optB88-vdW//rev-vdW-DF2 gives breakdown of CH3C(CH2)NC already adsorbed on Ni/Si-terminated NiSi(111) into CH3C(CH2)N* and adsorbed C (remark: not checked against measurements; the surface itself rearranges) a reaction energy for separately adsorbed reactants and products of -0.37 eV.
B2GP-PLYP-D3(BJ)//ωB97X-D3(BJ) gives the gas-phase dissociative electron attachment e⁻ + GeH3(NMe2) → GeH2(NMe2) + H⁻ (remark: not checked against measurements) a thermochemical reaction threshold ΔE(0 K) of 2.77 eV.
ωB97X-D3(BJ) gives gaseous ReH2⁺ (quintet, cation of: rhenium dihydride) a q_Hirshfeld(Re) of 0.95 e, a Hirshfeld charge q(H) per atom of 0.03 e, a Hirshfeld spin on Re of 3.98 and a Hirshfeld Nα − Nβ for each H atom of 0.01.
r²SCAN + T-matrix and Boltzmann transport predicts that Ta on Si's site in zinc-blende GeSi (space group F-43m) (ordered model, charge +1, Ta relaxed off the site, like an interstitial beside a vacancy, no free-carrier scattering, 1e20 defects/cm³) (remark: this method missed its lab check on dopants that give free carriers; the real, disordered material conducts heat much less well) has a lattice thermal conductivity κL at 300 K in the mass-only approximation for defect scattering of 43.1 W/m·K and a lattice thermal conductivity κL at 300 K including only the force-constant perturbation of the defect of 38.6 W/m·K.
PBEsol on HSE06 geometries predicts that a Na dopant on a Ga site in wurtzite GaN (space group P6_3mc) (charge -1, spin 1/2, about Cs symmetry, nucleus: Ga with 4 N at 1.93 to 1.95 Å, 1.95 Å from the atom with the most spin) (remark: the isotropic part lacks core polarization) has an A_iso(⁶⁹Ga) of -63.1 MHz and a Ga-69 dipolar hyperfine constant A_dip (A∥ = A_iso + 2A_dip) of 2.49 MHz.
r2SCAN meta-GGA gives an O atom (bonded to 1 In, 1 Ga and 1 Zn at 1.88 to 2.11 Å) in amorphous InGaZnO4 quenched at 270 K/ps (defect-free, quenched sample 7) (remark: such values missed their lab check; a learned potential made the glass) a ¹⁷O C_Q of 5.73 MHz and an electric field gradient asymmetry parameter of 0.31.
B2GP-PLYP-D3(BJ)//ωB97X-D3(BJ) gives the gas-phase dissociation SiEtF2 → SiF2 + C2H5 (remark: not checked against measurements) a BDE(0 K) of 1.63 eV.
B3LYP-D4/C-PCM predicts that the third transition state in the aqueous cleavage of the Ge-Sn bond of GeF3-SnH3 (a cluster model of GeSn) by water (3 further explicit waters, in pure water, associative path; at this point: H transfer) has a length of the Ge–Sn bond to the leaving group of 5.431 angstrom and a magnitude of the imaginary frequency ν‡ of 574 cm⁻¹.